DFT results

- CuNi3 in Pm-3m, (111) surface, 10.1 Å film: r²SCAN calculated band gap 0.00 eV
- In2Ga2AlAs5 in R3m, no. 160, (11-20) face, 4.1 Å slab: PBEsol calculated band gap 1.58 eV